r2SCAN run on added Ag atom in a-SiOCN (11% H), q = +1, ensemble mean over amorphous models, lowest-energy site in each (remark: this method missed its lab check; the glass is a bond-switching model) finished: distance from Ag to its nearest neighbor = 2.33 Å